r2SCAN gives Ti3Zr3Sc2P4 (Pmm2) a volume of 17 Å³/atom.
PBEsol predicts that Cu5PtSc6 (Cmmm) has a volume of 17 Å³/atom.
SevenNet-0 (machine-learned potential) predicts that NiPd2Sc3 (P-3m1) has a volume of 17 Å³/atom.
SevenNet-0+D3(BJ) (machine-learned potential) predicts that GaRb4I5 (I4) has a volume of 47 Å³/atom.